Simulation summary

Q: What does r²SCAN+rVV10 give for NO adsorbed on bare CoSi2(111), ending in a Si-Co-Si trilayer (coverage 0.91 per nm², intact) (remark: not checked against measurements)?
A: The ΔE_ads (negative means binding) is -2.14 eV.

Q: What does DFT-HSE06 give for an O vacancy in an m-HfO2(010) stack contacted on both sides by TiN(001) electrodes (distance to the outermost electrode plane 7.2 Å, interface 2, in HfO2 (monoclinic), coordination 3 Hf, sheet density 9.4×10¹³ cm⁻²) (remark: one site in one model; not checked against measurements)?
A: The E^f at E_F of the metal electrode, vs. O2 molecules is 6.60 eV, the scavenging reaction energy, this site's O to an inner N site of the electrode with the N pushed interface-ward or into the interface, negative if favorable is 6.97 eV, the gettering energy of this site's O at pre-existing N vacancies in the electrode (negative = favorable) is 2.59 eV and the ΔE_seg of O from this site to the nearer interface (negative = favourable) is 0.81 eV.